Simulation summary

PBEsol gives the band of the torsion of OH bonded to Hf (mixed with the Hf-O stretch of OH bonded to Hf; motion of the slab's own bonds; 3 modes per cell) at the reacting site before the step O-H* + HfI4 → O-HfI3* + HI on hydroxylated monoclinic HfO2(-111), with 2.3 terminal OH and 2.3 bridging OH per nm² (1.3 nm² cell) (remark: such values missed their lab check in r2SCAN+rVV10; less sure, as it couples to atoms that were held) a harmonic wavenumber (intensity-weighted mean) of 524 cm-1.

r2SCAN+rVV10 predicts that the band of the O-H stretch of hydrogen-bonded OH bonded to Si (one mode per cell) at the reacting site after the step O-SiH3* + H2O → O-SiH2(OH)* + H2 (earlier: SiH3(NiPr2) binds at O-H and loses NiPr2 as HNiPr2) on a-InGaZnO4 (6.9 OH/nm²) (1.2 nm² cell) (remark: such values missed their lab check in r2SCAN+rVV10; one small patch, and a learned potential made the glass; the product may have lower forms) has a harmonic wavenumber of 3064 cm-1 and a harmonic wavenumber with D in place of H of 2238 cm-1.